When CoFe2 [Fmmm] is calculated with PBEsol, the electronic density of states near the Fermi level (within about 0.2 eV) is 0.688 states/eV per atom, the mean carrier speed at the Fermi energy is 3.818 10⁵ m/s, the spin polarization ratio near the Fermi energy is -36.53 % and the highest spin moment of any atom is 2.540 μB.
We ran PBEsol on MnP-type NiSi (uniaxial strain ε = +0.5% along [010]) and found that its electronic density of states near the Fermi level (within about 0.2 eV) is 0.242 states/eV per atom, its total energy per atom referenced to zero strain is 0.163 meV per atom and its uniaxial normal stress (compression negative) is 0.530 GPa.
When MgAg4Cd2Sn [R-3m] (uniaxial strain ε = -0.5% along [0001]) is calculated with PBE, the electronic density of states near the Fermi level (within about 0.2 eV) is 0.270 states/eV per atom, the total energy per atom referenced to zero strain is 0.238 meV per atom and the uniaxial normal stress (compression negative) is -0.413 GPa.
When BaPd2Sb2 [P4/mmm] is calculated with LDA, the electronic density of states near the Fermi level (within about 0.2 eV) is 0.402 states/eV per atom.
We ran PBEsol on NiIn2SnO6 [P-6m2] and found that its electronic density of states near the Fermi level (within about 0.2 eV) is 0.133 states/eV per atom.
We ran SCAN on FeCoGa2 [P4/mmm] (using the FePtGa2 cell parameters) and found that its electronic density of states near the Fermi level (within about 0.2 eV) is 0.684 states/eV per atom, its mean carrier speed at the Fermi energy is 3.565 10⁵ m/s, its spin polarization ratio near the Fermi energy is -51.44 % and its highest spin moment of any atom is 2.537 μB.
We ran PBE on hexagonal close-packed Al (under +3% shear between [1-100] and [11-20]) (remark: doubtful: the differences between the cells may be largely numerical noise or rounding) and found that its electronic density of states near the Fermi level (within about 0.2 eV) is 0.418 states/eV per atom and its mean carrier speed at the Fermi energy is 14.92 10⁵ m/s.
We ran r2SCAN+SOC on Mg6CuSb [Amm2] and found that its electronic density of states near the Fermi level (within about 0.2 eV) is 0.268 states/eV per atom.
We ran WC on Cd3Se2Te [Immm] and found that its electronic density of states near the Fermi level (within about 0.2 eV) is 0.212 states/eV per atom.
We ran GFN1-xTB (tight binding) on an isolated sheet of NbMoS4 (uniaxial strain εyy = +0.75%, y in-plane and ⊥ shortest lattice vector) and found that its electronic density of states near the Fermi level (within about 0.2 eV) is 0.835 states/eV per atom, its total energy per atom referenced to zero strain is 0.420 meV per atom and its 2D uniaxial stress σ (positive in tension) is 0.494 N/m.
We ran PBEsol+SOC on MoRh3 [Pm-3m] (using the NbRh3 cell parameters) and found that its electronic density of states near the Fermi level (within about 0.2 eV) is 0.966 states/eV per atom and its mean carrier speed at the Fermi energy is 3.705 10⁵ m/s.
We ran LDA on CuInSn2 [P-6m2] (remark: doubtful) and found that its electronic density of states near the Fermi level (within about 0.2 eV) is 0.400 states/eV per atom.
We ran rev-vdW-DF2 on Au [Fm-3m] and found that its electronic density of states near the Fermi level (within about 0.2 eV) is 0.291 states/eV per atom, its mean carrier speed at the Fermi energy is 13.18 10⁵ m/s, its Hill-averaged shear modulus GH is 22.07 GPa, its Young's modulus E in the Hill approximation is 63.28 GPa, its C11 is 175.3 GPa and its C12 is 151.3 GPa. In experiments on Au (Fm-3m), the shear modulus is 27 GPa (polycrystal, pure, annealed), the Young's modulus is 80 GPa (fcc, 298 K), the C11 is 186 GPa (fcc) and the C12 is 157 GPa (fcc, single crystal, 298 K).
When CuGaO2 [P4mm] is calculated with LDA+U, the electronic density of states near the Fermi level (within about 0.2 eV) is 0.283 states/eV per atom and the mean carrier speed at the Fermi energy is 5.907 10⁵ m/s.
We ran WC on NbMoN2 [P-3m1] (+1% biaxial strain in the (11-20) plane) and found that its electronic density of states near the Fermi level (within about 0.2 eV) is 0.407 states/eV per atom.
We ran PBE on Hf2NiCu [Amm2] (biaxially strained by +0.8% in the (010) plane) (remark: doubtful: the average over energy may be far from the value at the Fermi level itself, and can even change the other way) and found that its electronic density of states near the Fermi level (within about 0.2 eV) is 0.978 states/eV per atom.
We ran PBE on TiCoCu2 [Pmmm] (+1.5% uniaxial strain along [100], other dimensions held) and found that its electronic density of states near the Fermi level (within about 0.2 eV) is 0.649 states/eV per atom, its mean carrier speed at the Fermi energy is 3.058 10⁵ m/s, its spin polarization ratio near the Fermi energy is -19.96 %, its highest spin moment of any atom is 0.611 μB, its total energy per atom referenced to zero strain is 1.862 meV per atom and its uniaxial normal stress (compression negative) is 3.182 GPa.
When VMnZn6 [P4/mmm] is calculated with AM05 (remark: doubtful), the electronic density of states near the Fermi level (within about 0.2 eV) is 0.415 states/eV per atom, the spin polarization ratio near the Fermi energy is -6.54 % and the highest spin moment of any atom is 2.507 μB.
We ran r2SCAN+rVV10 on mitrofanovite Pt3Te4 and found that its electronic density of states near the Fermi level (within about 0.2 eV) is 0.306 states/eV per atom.
We ran LAK on V2Nb3CN4 [Immm] and found that its electronic density of states near the Fermi level (within about 0.2 eV) is 0.467 states/eV per atom.
We ran GFN1-xTB (tight binding) on WTiSSe3 [P3m1] (+3% equibiaxial strain in (0001), other strain components zero) and found that its electronic density of states near the Fermi level (within about 0.2 eV) is 0.325 states/eV per atom, its total energy per atom referenced to zero strain is 16.34 meV per atom and its average in-plane normal stress (+ tensile, − compressive) is 4.516 GPa.
When Al2Cu [P4/mmm] is calculated with RPBE, the electronic density of states near the Fermi level (within about 0.2 eV) is 0.318 states/eV per atom.
We ran LDA on HfTi3NbN5 [R3m] (biaxially strained by +0.5% in the (0001) plane) and found that its electronic density of states near the Fermi level (within about 0.2 eV) is 0.410 states/eV per atom.
We ran LDA on ordered Zr0.5Ti0.5Si2 [Amm2] (biaxially strained by -3.6% in the (100) plane) and found that its electronic density of states near the Fermi level (within about 0.2 eV) is 0.234 states/eV per atom, its total energy per atom referenced to zero strain is 35.79 meV per atom and its average in-plane normal stress (+ tensile, − compressive) is -11.09 GPa.
We ran optB88-vdW on ScVMo2 [P2/m] (biaxially strained by -1.5% in the (010) plane) and found that its electronic density of states near the Fermi level (within about 0.2 eV) is 1.055 states/eV per atom and its mean carrier speed at the Fermi energy is 3.756 10⁵ m/s.
We ran rev-vdW-DF2 on WSnS4 [P3m1] and found that its electronic density of states near the Fermi level (within about 0.2 eV) is 0.230 states/eV per atom.
When CuGe [P6/mmm] is calculated with PBE, the electronic density of states near the Fermi level (within about 0.2 eV) is 0.412 states/eV per atom.
We ran LDA on PtNiGeSi [Pm] (uniaxial strain ε = +1.5% along [010]) and found that its electronic density of states near the Fermi level (within about 0.2 eV) is 0.321 states/eV per atom.
When TaTiCSn [Pmm2] (pressure: 10 GPa) is calculated with PBE, the electronic density of states near the Fermi level (within about 0.2 eV) is 0.526 states/eV per atom and the mean carrier speed at the Fermi energy is 3.705 10⁵ m/s.
We ran BLYP on RuNi2Si6 [P-3m1] and found that its electronic density of states near the Fermi level (within about 0.2 eV) is 0.252 states/eV per atom.
We ran PBEsol on ordered Ta0.75Nb0.25Ir [I4/mmm] and found that its electronic density of states near the Fermi level (within about 0.2 eV) is 0.747 states/eV per atom.
We ran LAK on Cr4AlSnC2 [P-6m2] and found that its electronic density of states near the Fermi level (within about 0.2 eV) is 0.439 states/eV per atom, its spin polarization ratio near the Fermi energy is -5.76 % and its highest spin moment of any atom is 2.276 μB.